Cr2VHf4N7 (space group C2/m)
functional: DFT (PBEsol)
volume per atom: 10.4 Å³/atom